First-principles data

* monoclinic Ba<sub>2</sub>CuNiO<sub>4</sub> (barium copper nickel oxide) (space group C2/m): r²SCAN lowest optical phonon at the zone centre (negative if imaginary) 51.15 cm⁻¹
* rhombohedral Ga<sub>2</sub>B<sub>2</sub>AsSb<sub>3</sub> (space group R3m): PBEsol lowest optical phonon at the zone centre (negative if imaginary) 43.32 cm⁻¹